Computed values

Crystal & Symmetry & experimental value & Method & Result \\
\hline
RePt$_{8}$ (3 0 1) & I4/mmm, No. 139 & - & the study of adsorption in BEEF-vdW (on RPBE's structures) & standard deviation of the hydrogen adsorption energy over the BEEF-vdW ensemble 0.07 eV; standard deviation of the sulfur adsorption energy over the BEEF-vdW ensemble 0.23 eV; BEEF-vdW ensemble uncertainty in the adsorption energy difference between H and S 0.22 eV \\
BaAu$_{3}$Ge & I4mm, No. 107 & - & r²SCAN & ΔE$_{f}$ -0.56 eV per atom \\
TmPt$_{2}$Si (1 0 1) & Pnma, No. 62 & - & r²SCAN & workfunction 3.28 eV \\
Al$_{2}$Te$_{3}$ (aluminum telluride) & Cc, No. 9 & Al2Te3 (defect wurtzite): density = 4.5 g/cm³; Al2Te3 (phase not stated): cohesive energy = 3.36 eV per atom (heats of formation) & r²SCAN & ρ 4.46 g cm⁻³; energy above the lowest-energy combination of other phases 11 meV per atom; cohesive energy 3.35 eV per atom \\